Calculated properties

Within HSE06-D3(BJ)//r2SCAN+rVV10, the reaction O-H* + HfCl4 → O-HfCl3* + HCl at a full inhibitor layer of ethanol (bound by EtOH + OH* → C2H5O* + H2O; 4.7 per nm²), less one molecule per cell, on amorphous Ta2O5 with 4.7 OH per 100 Å² of surface (1.27 nm² surface unit cell) (remark: not checked against measurements; one patch of a glass that a learned potential made; the slab has a lower form) is found to have a TS energy relative to separated reactants of -1.07 eV, an activation barrier from the adsorbed state of 0.34 eV, a TS energy on the inhibited surface relative to that on the uninhibited surface, each at its best site of 0.49 eV, a reaction energy with the products still adsorbed, referenced to the separated reactants of -1.56 eV and a reaction energy from the separated reactants to the separated products of -1.56 eV.
Within HSE06-D3(BJ)//r2SCAN+rVV10, the reaction SiH2(g) + CH3* → CH2(SiH3)* (insertion in a surface bond) at a surface C atom on otherwise H-covered 4H-SiC(000-1) (H on an adjacent C, 0.98 nm² surface cell) (remark: not checked against measurements; a structure isn't fully relaxed) is found to have a transition state energy with respect to the isolated reactants of 0.28 eV.
The reaction O-H* + Hf(NMe2)4 → O-Hf(NMe2)3* + HNMe2 (Hf(NMe2)4 = tetrakis(dimethylamido)hafnium) at a full inhibitor layer of acetylacetone (enol) (bound by Hacac + OH* → C5H7O2* + H2O; 3.3 per nm²), less one molecule per cell, on amorphous HfO2 with 6.7 OH per 100 Å² of surface (1.19 nm² surface unit cell) was studied in HSE06-D3(BJ)//r2SCAN+rVV10 (remark: not checked against measurements; a surface atom is drawn up, over an unknown barrier; an unconfirmed saddle; one patch of a glass that a learned potential made), where its TS energy relative to separated reactants equals 0.69 eV, its activation barrier from the adsorbed state equals 1.51 eV and its TS energy on the inhibited surface relative to that on the uninhibited surface, each at its best site equals 2.75 eV.
The reaction Ru(PhEt)(Et-chd) → Ru(PhEt)* + Et-chd* (Ru(PhEt)(Et-chd) = (1-ethyl-1,4-cyclohexadiene)(ethylbenzene)ruthenium) at a full inhibitor layer of bis(dimethylamino)dimethylsilane (bound by SiMe2(NMe2)2 → SiC4H12N* + C2H6N*; 1.1 per nm²), less one molecule per cell, on clean TiN(100) (1.78 nm² surface unit cell) was studied in r2SCAN+rVV10 (remark: not checked against measurements; from a constrained structure, not a true saddle; its electronic state is in doubt), where its TS energy relative to separated reactants equals -0.46 eV, its activation barrier from the adsorbed state equals 0.78 eV and its TS energy on the inhibited surface relative to that on the uninhibited surface, each at its best site equals -0.56 eV.